Calculated properties

compound, system, theory, e²Qq/h of ¹¹⁵In [MHz], atomic spin population (Voronoi partitioning) [electrons]
bixbyite diindium trioxide, "substitutional ruthenium on the indium site (Ru_In), charge +1, spin 1, on the In site with 6 O at a mean 2.18 Å, about Ci symmetry, nucleus: In with 6 O at 2.11 to 2.22 Å, 3.83 Å from the atom with the most spin, mean of 2 alike", PBEsol on HSE06 geometries, -135, 0.004